Q: What does r2SCAN give for Cd2 K2 S1 Se2 [C2/m]?
A: The formation energy is -1.06 eV/atom.

Q: What does rVV10 give for Br1 I3 Nb1 [C2/m]?
A: The calculated band gap is 0.20 eV.

Q: What does r2SCAN give for Rh6 Ta1 V1 [P4/mmm]?
A: The density of states within about 0.4 eV of the Fermi level is 0.600 states/eV per atom.

Q: What does PBEsol give for Rh substituting for W in WP2 [C2/m] (1 in 12)?
A: The density of states within about 0.4 eV of the Fermi level is 0.282 states/eV per atom.

Q: What does RS-DDH give for Re on the Ti site in ramsdellite TiO2 [Pnma] (1 in every 8 substituted)?
A: The net spin moment of the cell is 3 μB and the largest spin moment on one atom is 2.411 μB.

Q: What does HSE06 give for a (100)-oriented surface of Co2 Sc2 Zn1 [Immm] (film thickness 7.9 Å)?
A: The work function is 3.86 eV.

Task: estimate the PBEsol result for a (100)-oriented surface of Cd1 O5 Zn4 [I-4] (film thickness 3.7 Å).
Answer: electron affinity 5.01 eV

Q: What does PBEsol give for a neutral As-on-Ga antisite (next to 4 As) in As4 Ga5 N1 [Imm2] (30-atom supercell)?
A: The density of states within about 0.4 eV of the Fermi level is 0.134 states/eV per atom.

Task: estimate the M11-L result for beta-Cr2N [P-31m].
Answer: density of states within about 0.4 eV of the Fermi level 1.129 states/eV per atom

Q: What does HSE06 give for a (010)-oriented surface of Mo2 V1 [Cmcm] (film thickness 13.0 Å)?
A: The work function is 4.57 eV.

Q: What does PET-OMAD-S+D3(BJ) (machine-learned potential) give for As1 Ga5 N1 P3 [R3m]?
A: The formation energy is -0.25 eV/atom.

Task: estimate the r2SCAN+D4 result for a neutral Mg vacancy defect in Cd1 Mg1 Te2 [Pmn2_1] (32-atom supercell) (remark: doubtful: the moment doesn't fit the electron count, so bands are partly filled on this k-mesh).
Answer: net spin moment of the cell 1.879 μB and largest spin moment on one atom 0.255 μB

Q: What does PBEsol give for Sb on the S site in Pb4 S1 Se3 [P-1] (1 in every 4 substituted)?
A: The calculated gap between filled and empty levels is 0.000 eV.

Task: estimate the optB86b-vdW result for Sn on the Al site (site 1 of 4) in Al8 Ca1 Sr3 [P3m1] (1 in every 24 substituted).
Answer: density of states within about 0.4 eV of the Fermi level 0.499 states/eV per atom

Q: What does r2SCAN+SOC give for a (001)-oriented surface of Sc2 Se1 Si1 [Cmcm] (film thickness 7.4 Å)?
A: The work function is 3.45 eV.

Task: estimate the r2SCAN result for the (100) surface of Zr5TiC6 [C2/m] (6.9 Å film).
Answer: density of states within about 0.2 eV of the Fermi level 0.152 states/eV per atom

Task: estimate the r2SCAN+SOC result for Sn on the Si site in Au1 Si1 Sr1 [P-6m2] (1 in every 8 substituted).
Answer: density of states within about 0.4 eV of the Fermi level 0.476 states/eV per atom

Task: estimate the PBEsol result for a (11-20)-oriented surface of Co3 Ni1 [R-3m] (film thickness 4.9 Å).
Answer: density of states within about 0.2 eV of the Fermi level 1.169 states/eV per atom, spin polarisation near the Fermi level -72.07 % and largest spin moment on one atom 1.888 μB

Task: estimate the PBEsol result for Cl substituting for S (site 1 of 5) in NaPS3 [P21/m] (1 in 24).
Answer: net spin moment of the cell 1 μB and largest spin moment on one atom 0.199 μB

Task: estimate the r2SCAN result for Ge4 Ni7 Y3 [C2/m].
Answer: lattice constant a 14.96 Å, lattice constant b 3.984 Å and lattice constant c 8.794 Å

Task: estimate the PET-OMAD-S (machine-learned potential) result for Mo9 W1 [P4/mmm].
Answer: volume 15.4 Å³/atom

Task: estimate the HSE06 result for a neutral Nb vacancy defect (next to 6 N) in C1 N1 Nb2 [P-6m2] (32-atom supercell, elemental reference states) (remark: doubtful: it includes the strain energy of another functional's geometry).
Answer: formation energy 3.66 eV

Task: estimate the r2SCAN result for a (110)-oriented surface of Au1 Pt3 [Pmmm] (film thickness 6.9 Å).
Answer: mean distance to the nearest neighbour 2.696 Å, distance between the film's outermost nuclei 5.075 Å and shortest distance between two atoms 2.652 Å

Task: estimate the PBEsol result for a (100)-oriented surface of N1 O1 Sb1 Th2 [I-4m2] (film thickness 8.0 Å).
Answer: work function 2.90 eV